formula, symmetry, system, measured, functional, remark, m_e* [m_0]
alpha-GeSe, Pnma, -3% uniaxial strain along [001], -, rev-vdW-DF2, -, 0.23
cubic Ba2ZrTiO6, "Fm-3m, no. 225", +1% axial strain in the [001] direction, -, DFT-LDA, -, 0.57
tetragonal NaBiTe2, "I4_1/amd, no. 141", -, -, r2SCAN meta-GGA, -, 0.07
high-temperature clinoenstatite (MgSiO3), -, -, -, DFT (PBEsol), -, 0.43
trigonal ordered Mo0.5W0.5Se2, "P-3m1, no. 164", +1.2% axial strain in the [11-20] direction, -, DFT (PBE), doubtful, 0.55
orthorhombic ordered Si0.5Ge0.5, "Imm2, no. 44", +1% (010) biaxial strain, -, GFN1-xTB (tight binding), doubtful: the gap is so narrow that the bands may be inverted, 0.34
trigonal ordered In0.25Ga0.75S, "P3m1, no. 156", keeping the InGa3Se4 lattice, -, DFT-LDA, -, 0.16
SnSiS4, P2, -, -, DFT (PBE), doubtful, 1.67
tetragonal LiSrGaP2, "I-4m2, no. 119", -, -, DFT (PBEsol), -, 0.31
tetragonal KMgSb, "P4/nmm, no. 129", -4.5% (001) biaxial strain, -, DFT (PBEsol), doubtful: the result may have an error that comes from the set-up or the analysis, 0.21
rhombohedral Rh2O3, "R-3c, no. 167", -, -, r²SCAN+D3(BJ), -, 2.77
cubic PbTiO3, -, -, -, r2SCAN meta-GGA, doubtful, 0.72
27R-SiC, R3m, -, "SiC (α, wurtzite, P63mc): electron mass = 0.6 m_e", DFT-LDA, -, 0.39
SrBi2O4, -, atomically thin sheet, -, PBE+D3, -, 0.78
monoclinic GaAlO3, "P2_1, no. 4", -, -, GLLB-SC, -, 0.47
tetragonal Ca2H2ClBr, "P4mm, no. 99", -, -, PBE+D3(BJ), -, 0.68
tetragonal Li2PdH4, "I4/mmm, no. 139", -, -, r2SCAN meta-GGA, -, 0.35
monoclinic ordered Cd0.25Zn0.75O, "Cm, no. 8", +1% axial strain in the [100] direction, -, RPBE, -, 0.10
α-quartz SiO2, -, -0.5% (0001) biaxial strain, "SiO2 (amorphous): electron mass = 0.5 m_e (film, tunnelling effective mass, thermally grown thin oxide, Fowler-Nordheim tunnelling)", r²SCAN+rVV10, -, 0.49
rhombohedral KInS2, "R-3m, no. 166", "(0001) biaxial strain, ε_∥ = +1.5%, ε_⊥ = 0", -, DFT (PBE), -, 0.22
ScCuTi2O6, I-42m, -, -, r2SCAN meta-GGA, doubtful, 1.74
hexagonal TiO2, "P6_422, no. 181", -2% (0001) biaxial strain, "unstrained TiO2 (anatase, I41/amd): electron mass = 1 m_e (single crystal)", GFN1-xTB (tight binding), -, 2.31
SnSi5Ge6, C2, +1% biaxial strain in the (010) plane, -, DFT (PBEsol), doubtful: the gap is so narrow that the bands may be inverted, 0.26
InAlN2, P3m1, -, -, DFT (PBE), -, 0.15